Simulation summary

DFT-r2SCAN run on TiTc₄Al (Cmmm, #65) finished: formation enthalpy = -0.49 eV atom⁻¹
r2SCAN+U+rVV10 run on Na2Ag2NiCl6 (C2/m) finished: Ag 4d orbital occupancy per atom = 9.9, centroid of the occupied Ag 4d PDOS (E_VBM = 0) = -1.70 eV, Ni 3d orbital occupancy per atom = 8.3, centroid of the occupied Ni 3d PDOS (E_VBM = 0) = -3.78 eV, Cl 3p orbital occupancy per atom = 5.6, centroid of the occupied Cl 3p PDOS (E_VBM = 0) = -2.67 eV
DFT-r2SCAN run on U3Rh4Sn13 (Pm-3n) finished: average U Bader charge = 1.43 e, average Rh Bader charge = -1.02 e, average Sn Bader charge = -0.02 e
DFT-r2SCAN run on ZrMn₄Ge₆ (Fmm2, #42) finished: largest on-site spin moment (sphere-integrated) = 2.30 μ_B, energy of the lowest competing magnetic order relative to the lowest altermagnetic order = -64 meV per magnetic atom